| crystal | symmetry | theory | remark | result |
|---|---|---|---|---|
| C₁₀H₈N₂O₄S | P-1 | r2SCAN+rVV10 | - | theoretical least direct gap 2.28 eV |
| Rb₂CuTe₂ | C2/m | r2SCAN+rVV10 | - | mean Bader basin volume (Rb) 29.7 Å³; mean Bader basin volume (Cu) 20.3 Å³; mean Bader basin volume (Te) 49.4 Å³ |
| C21H14N2O3 | P-1 | r2SCAN+rVV10 | - | mean Bader basin volume (C) 9.8 Å³; mean Bader basin volume (H) 6.3 Å³; mean Bader basin volume (O) 15.7 Å³; mean Bader basin volume (N) 13.2 Å³ |
| Tl2SeI2Br4 | I4/m | r2SCAN+rVV10 | - | distance to the next valence band 0.00 eV |
| LaScMg₂Ag₄ | R-3m | r2SCAN | metallic, and in good metals electrons carry most of the heat | bulk over shear modulus 3.30; longitudinal sound speed 3.75 km/s; transverse sound speed 1.74 km/s; mean sound speed 1.96 km/s; Debye temperature 210 K; minimum lattice thermal conductivity 0.52 W/(m K) |
| Ag8In2Ga3 | P2/m | r2SCAN | - | colour CIELAB (L*) 90; colour CIELAB (a*) 0.00; colour CIELAB (b*) 1; colour CIELAB (C*) 1 |
| LaMoN₃ | P4mm | r2SCAN | - | unscreened plasma energy of free electrons 1.65 eV; least unscreened plasma energy over polarisations 0.26 eV; lowest plasmon 12.75 eV; sunlight absorbed by an opaque piece 67 %; daylight through a 10 nm film 52 %; width of hyperbolic range 0.01 eV |
| TlCu₂AsBr₆ | R-3 | r2SCAN+rVV10 | - | energy above hull 86 meV/atom; cohesive energy 2.70 eV/atom; density 4.93 g/cm³; formation energy with spin-orbit coupling -0.427 eV/atom |
| ThGe₂ (thorium digermanide) | Cmmm | r2SCAN | - | nearest neighbours (Ge–Ge) 2.55 Å; nearest neighbours (Th–Ge) 3.06 Å |
| 6H-rubidium magnesium hydride | - | r2SCAN + spin-orbit coupling | - | valence spin splitting 0.00 meV; valence spin splitting coefficient α 0.00 eV Å; conduction spin splitting 0.00 meV; conduction spin splitting coefficient α 0.00 eV Å |
| Sr2EuSbO6 | P21/c | r2SCAN | - | hole mass (along b) 2.6 m_e; hole mass (at 24° from the normal to the bc plane) 2.8 m_e; hole mass (at 5° from [10−1]) 4.8 m_e |
| Hf2RhIr | Cmcm | r2SCAN | - | electrons per atom (filled shells, Hf 5d) 2.9; band centre from the Fermi level (filled shells, Hf 5d) -3.11 eV; electrons per atom (filled shells, Rh 4d) 8.3; band centre from the Fermi level (filled shells, Rh 4d) -3.22 eV; electrons per atom (filled shells, Ir 5d) 7.9; band centre from the Fermi level (filled shells, Ir 5d) -3.40 eV |